First-principles data

| formula | system | functional | remark | result |
|---|---|---|---|---|
| Si-N bond-breaking reaction in wet etching of silicon nitride by aqueous HF plus H$_{3}$O⁺ (cluster model Si(NH$_{2}$)$_{2}$(OH)-NHSiH$_{3}$) | 3 further explicit waters, etchant at 1 mol/L, its parts already together, an alternative to the lowest path found, associative path | r²SCAN-D4/SMD//B3LYP-D4 | this method missed its lab check; ωB97M-V's Si-N barriers are far below those from measured etch rates | Gibbs free energy barrier at 25 °C (largest rise from the reactants or any preceding minimum) 38.2 kJ mol⁻¹ |
| aqueous Ga-O scission with HF$_{2}$⁻ as the etching species (GaF$_{2}$(H$_{2}$O)-OGa(OH)$_{2}$(H$_{2}$O) cluster for Ga$_{2}$O$_{3}$) | 3 further explicit waters, etchant at 1 mol/L, a path on which the metal first binds the new group | ωB97M-V/C-PCM//B3LYP-D4 | this method missed its lab check; the metal has fewer neighbors than in many solids, so may react far more easily than its film; the metal may hold too few waters; ωB97M-V's barriers on metals are below measured ones; forms with a further bridge, which can be much lower, were left out | Gibbs free energy barrier at 25 °C (largest rise from the reactants or any preceding minimum) 32.4 kJ mol⁻¹; log10(k$_{Eyring}$/s⁻¹) per bond at 25 °C with 1 mol/L etchant 7.1 |
| the aqueous cleavage of the Si-O bond of SiH3-OSiH3 (a cluster model of hydrogen silsesquioxane) by water | 3 further explicit waters, in pure water, associative path | ωB97M-V/C-PCM//B3LYP-D4 | this method missed its lab check | Gibbs free energy barrier at 25 °C (largest rise from the reactants or any preceding minimum) 96.4 kJ mol⁻¹; base-10 logarithm of the per-bond Eyring rate (s⁻¹) in neat water at 25 °C -4.1 |
| the aqueous cleavage of the Si-Ge bond of Si(GeH3)(OH)2-GeH3 (a cluster model of SiGe) by HO2⁻ (keeping its O-O bond) | 3 further explicit waters, etchant at 1 mol/L, associative path | ωB97M-V/SMD//B3LYP-D4 | this method missed its lab check; ωB97M-V's barriers for Ge and SiGe are far above those from measured etch rates | Gibbs free energy barrier at 25 °C (largest rise from the reactants or any preceding minimum) 35.7 kJ mol⁻¹; log10(k$_{Eyring}$/s⁻¹) per bond at 25 °C with 1 mol/L etchant 6.5; log_10 of the second-order transition-state theory rate constant per bond in M⁻¹ s⁻¹ (25 °C, dilute limit) 9.4 |
| Al–N bond cleavage in Al(OH)$_{2}$(H$_{2}$O)-NHAl(OH)$_{2}$(H$_{2}$O) (a cluster model of AlN) by HBr in aqueous solution | 3 further explicit waters, etchant at 1 mol/L, its parts already together, an alternative to the lowest path found, a path on which the metal first binds the new group | PBE0-D3(BJ)/SMD//B3LYP-D4 | this method missed its lab check; the metal has fewer neighbors than in many solids, so may react far more easily than its film; the metal may hold too few waters; ωB97M-V's barriers on metals are below measured ones; forms with a further bridge, which can be much lower, were left out | Gibbs free energy barrier at 25 °C (largest rise from the reactants or any preceding minimum) 74.1 kJ mol⁻¹ |
| the aqueous cleavage of the Si-N bond of Si(NHSiH3)(OH)2-NHSiH3 (a cluster model of silicon nitride) by water | 3 further explicit waters, in pure water, associative path | ωB97M-V/C-PCM//B3LYP-D4 | this method missed its lab check; ωB97M-V's Si-N barriers are far below those from measured etch rates | Gibbs free energy barrier at 25 °C (largest rise from the reactants or any preceding minimum) 98.6 kJ mol⁻¹; base-10 logarithm of the per-bond Eyring rate (s⁻¹) in neat water at 25 °C -4.5 |
| aqueous-phase hydrolysis of the Ge-Si linkage by water in the Ge(OH)$_{2}$F-SiH$_{3}$ cluster representing SiGe | 3 further explicit waters, in pure water, associative path | LC-ωPBE-D3(BJ)/SMD//B3LYP-D4 | this method missed its lab check; ωB97M-V's barriers for Ge and SiGe are far above those from measured etch rates | Gibbs free energy barrier at 25 °C (largest rise from the reactants or any preceding minimum) 194.3 kJ mol⁻¹; base-10 logarithm of the per-bond Eyring rate (s⁻¹) in neat water at 25 °C -21.3 |
| aqueous-phase Si–C bond cleavage by H2O in a Si(OH)$_{2}$F-CH$_{3}$ cluster model of low-k organosilicate glass | 3 further explicit waters, in pure water, direct path with no adduct | ωB97M-V/C-PCM//B3LYP-D4 | this method missed its lab check | Gibbs free energy barrier at 25 °C (largest rise from the reactants or any preceding minimum) 190.6 kJ mol⁻¹; base-10 logarithm of the per-bond Eyring rate (s⁻¹) in neat water at 25 °C -20.6 |
| aqueous cleavage of the Sb-O bond of Sb(OH)2-OSb(OH)2 (a cluster model of the native oxide of a III-V compound of Sb) by HF2⁻ | 3 further explicit waters, etchant at 1 mol/L, associative path | PBE0-D3(BJ)/SMD//B3LYP-D4 | this method missed its lab check | Gibbs free energy barrier at 25 °C (largest rise from the reactants or any preceding minimum) 28.8 kJ mol⁻¹; log10(k$_{Eyring}$/s⁻¹) per bond at 25 °C with 1 mol/L etchant 7.8 |
| aqueous Si-O scission with H$_{2}$PO$_{4}$⁻ as the etching species (Si(OSiH$_{3}$)$_{2}$F-OSiH$_{3}$ cluster for SiO$_{2}$) | 3 further explicit waters, etchant at 1 mol/L, associative path | ωB97M-V/SMD//B3LYP-D4 | this method missed its lab check | Gibbs free energy barrier at 25 °C (largest rise from the reactants or any preceding minimum) 42.5 kJ mol⁻¹; log10(k$_{Eyring}$/s⁻¹) per bond at 25 °C with 1 mol/L etchant 5.3; log_10 of the second-order transition-state theory rate constant per bond in M⁻¹ s⁻¹ (25 °C, dilute limit) 5.3 |
| aqueous-phase reaction of OH⁻ with Si(SiH$_{3}$)$_{2}$(OH)-SiH$_{3}$ (Si cluster model) that breaks the Si-Si bond | 1 further explicit water, etchant at 1 mol/L, associative path | ωB97M-V/SMD//B3LYP-D4 | this method missed its lab check; with so few waters the separated reactants lie too high, so the etchant seems too reactive | Gibbs free energy barrier at 25 °C (largest rise from the reactants or any preceding minimum) 55.9 kJ mol⁻¹; log10(k$_{Eyring}$/s⁻¹) per bond at 25 °C with 1 mol/L etchant 3.0; log_10 of the second-order transition-state theory rate constant per bond in M⁻¹ s⁻¹ (25 °C, dilute limit) 9.4 |
| aqueous Si–Si hydrolysis of the silicon model cluster Si(OH)$_{3}$–SiH$_{3}$ | 1 further explicit water, in pure water, associative path | LC-ωPBE-D3(BJ)/SMD//B3LYP-D4 | this method missed its lab check | Gibbs free energy barrier at 25 °C (largest rise from the reactants or any preceding minimum) 129.5 kJ mol⁻¹; base-10 logarithm of the per-bond Eyring rate (s⁻¹) in neat water at 25 °C -9.9 |
| the aqueous cleavage of the Si-C bond of Si(OH)3-CH=CH2 (a cluster model of a low-k film, as made or after a plasma) by acid hydrolysis with H3O⁺ | 3 further explicit waters, etchant at 1 mol/L, direct path with no adduct | PBE0-D3(BJ)/SMD//B3LYP-D4 | this method missed its lab check; probably too high, as the hydronium must stay beside the bond | Gibbs free energy barrier at 25 °C (largest rise from the reactants or any preceding minimum) 127.1 kJ mol⁻¹; log10(k$_{Eyring}$/s⁻¹) per bond at 25 °C with 1 mol/L etchant -9.5 |
| Ge–Si oxidation reaction between HO$_{2}$⁻ and the Ge(SiH$_{3}$)(OH)$_{2}$–SiH$_{3}$ molecular cluster model of SiGe in aqueous solution | 2 further explicit waters, etchant at 1 mol/L, an alternative to the lowest path found, multistep oxidation | r²SCAN-D4/SMD//B3LYP-D4 | this method missed its lab check; rough, as a constrained structure stands in for a saddle; ωB97M-V's barriers for Ge and SiGe are far above those from measured etch rates | Gibbs free energy barrier at 25 °C (largest rise from the reactants or any preceding minimum) 30.0 kJ mol⁻¹ |
| aq. H$_{2}$O$_{2}$ oxidation of Ga(OH)$_{2}$(H$_{2}$O)-SbH$_{2}$ (Ga-Sb bond, GaSb cluster model) | 3 further explicit waters, etchant at 1 mol/L, multistep oxidation | ωB97M-V/SMD//B3LYP-D4 | this method missed its lab check; B3LYP-D4 and ωB97M-V disagree, so the saddle may be misplaced; probably too high, as this functional overestimates saddles with a long O-O bond; the metal has fewer neighbors than in many solids, so may react far more easily than its film; the metal may hold too few waters; ωB97M-V's barriers on metals are below measured ones | Gibbs free energy barrier at 25 °C (largest rise from the reactants or any preceding minimum) 108.6 kJ mol⁻¹; log10(k$_{Eyring}$/s⁻¹) per bond at 25 °C with 1 mol/L etchant -6.2 |
| the aqueous cleavage of the Ti-N bond of Ti(NH2)3-NHTi(NH2)3 (a cluster model of a nitrogen-rich nitride of Ti) by H2O2 (keeping its O-O bond) | 3 further explicit waters, etchant at 1 mol/L, a path on which the metal first binds the new group | ωB97M-V/SMD//B3LYP-D4 | this method missed its lab check; another path, with a much lower barrier, may be taken instead; the metal has fewer neighbors than in many solids, so may react far more easily than its film; the metal may hold too few waters; ωB97M-V's barriers on metals are below measured ones; forms with a further bridge, which can be much lower, were left out | Gibbs free energy barrier at 25 °C (largest rise from the reactants or any preceding minimum) 36.2 kJ mol⁻¹; log10(k$_{Eyring}$/s⁻¹) per bond at 25 °C with 1 mol/L etchant 6.4 |
| the aqueous cleavage of the Si-Si bond of Si(OH)3-SiH2OH (a cluster model of silicon) by HF2⁻ | 3 further explicit waters, etchant at 1 mol/L, associative path | LC-ωPBE-D3(BJ)/SMD//B3LYP-D4 | this method missed its lab check | Gibbs free energy barrier at 25 °C (largest rise from the reactants or any preceding minimum) 85.8 kJ mol⁻¹; log10(k$_{Eyring}$/s⁻¹) per bond at 25 °C with 1 mol/L etchant -2.2 |
| oxidation by aqueous HO$_{2}$⁻ of the Ge–Ge bond in germanium modeled as a GeH(GeH$_{3}$)(OH)–GeH$_{3}$ cluster | 3 further explicit waters, etchant at 1 mol/L, one-step oxidation | PBE0-D3(BJ)/SMD//B3LYP-D4 | this method missed its lab check; ωB97M-V's barriers for Ge and SiGe are far above those from measured etch rates | Gibbs free energy barrier at 25 °C (largest rise from the reactants or any preceding minimum) 72.9 kJ mol⁻¹; log10(k$_{Eyring}$/s⁻¹) per bond at 25 °C with 1 mol/L etchant 0.0 |
| aq. H$_{2}$O$_{2}$ oxidation of Si(OH)$_{3}$-SnH$_{3}$ (Si-Sn bond, SiGeSn cluster model) | 3 further explicit waters, etchant at 1 mol/L, multistep oxidation | LC-ωPBE-D3(BJ)/SMD//B3LYP-D4 | this method missed its lab check | Gibbs free energy barrier at 25 °C (largest rise from the reactants or any preceding minimum) 103.1 kJ mol⁻¹; log10(k$_{Eyring}$/s⁻¹) per bond at 25 °C with 1 mol/L etchant -5.3 |
| aqueous Si-Si cleavage reaction between HF and the SiH$_{2}$(OH)-SiH(SiH$_{3}$)$_{2}$ cluster model of silicon | 3 further explicit waters, etchant at 1 mol/L, associative path | ωB97M-V/SMD//B3LYP-D4 | this method missed its lab check | Gibbs free energy barrier at 25 °C (largest rise from the reactants or any preceding minimum) 64.8 kJ mol⁻¹; log10(k$_{Eyring}$/s⁻¹) per bond at 25 °C with 1 mol/L etchant 1.4; log_10 of the second-order transition-state theory rate constant per bond in M⁻¹ s⁻¹ (25 °C, dilute limit) 1.4 |
| splitting of the Zn(OH)(H$_{2}$O)$_{2}$-OGa(OH)$_{2}$(H$_{2}$O) cluster at its Zn-O linkage by HF$_{2}$⁻ in aqueous medium (model for IGZO, ITO and other In, Ga, Zn or Sn oxides) | 3 further explicit waters, etchant at 1 mol/L, a path on which the metal first binds the new group | ωB97M-V/SMD//B3LYP-D4 | this method missed its lab check; the metal has fewer neighbors than in many solids, so may react far more easily than its film; the metal may hold too few waters; ωB97M-V's barriers on metals are below measured ones; forms with a further bridge, which can be much lower, were left out | Gibbs free energy barrier at 25 °C (largest rise from the reactants or any preceding minimum) 13.4 kJ mol⁻¹; log10(k$_{Eyring}$/s⁻¹) per bond at 25 °C with 1 mol/L etchant 10.4 |
| H$_{2}$O$_{2}$-mediated Ti–O bond scission in the TiO$_{2}$ model cluster Ti(OH)$_{3}$-OTi(OH)$_{3}$ in water without cleavage of the etchant's O–O bond | 3 further explicit waters, etchant at 1 mol/L, a path on which the metal first binds the new group | ωB97M-V/SMD//B3LYP-D4 | this method missed its lab check; the metal has fewer neighbors than in many solids, so may react far more easily than its film; the metal may hold too few waters; ωB97M-V's barriers on metals are below measured ones; forms with a further bridge, which can be much lower, were left out | Gibbs free energy barrier at 25 °C (largest rise from the reactants or any preceding minimum) 61.9 kJ mol⁻¹; log10(k$_{Eyring}$/s⁻¹) per bond at 25 °C with 1 mol/L etchant 2.0 |
| aqueous cleavage of the Al-O bond of Al(OH)2(H2O)-OSi(OH)3 (a cluster model of a silicate of Al) by acetic acid | 3 further explicit waters, etchant at 1 mol/L, a path on which the metal first binds the new group | ωB97M-V/SMD//B3LYP-D4 | this method missed its lab check; the metal has fewer neighbors than in many solids, so may react far more easily than its film; the metal may hold too few waters; ωB97M-V's barriers on metals are below measured ones; forms with a further bridge, which can be much lower, were left out | ΔG‡ at 25 °C (maximum rise in G from the reactants or any prior on- or off-path minimum) 43.2 kJ mol⁻¹; log10(k$_{Eyring}$/s⁻¹) per bond at 25 °C with 1 mol/L etchant 5.2 |
| the aqueous cleavage of the Ge-O bond of Ge(GeH3)3-OH (a cluster model of germanium) by H2O2 (keeping its O-O bond) | 3 further explicit waters, etchant at 1 mol/L, an alternative to the lowest path found, direct path with no adduct | LC-ωPBE-D3(BJ)/SMD//B3LYP-D4 | this method missed its lab check | Gibbs free energy barrier at 25 °C (largest rise from the reactants or any preceding minimum) 114.9 kJ mol⁻¹ |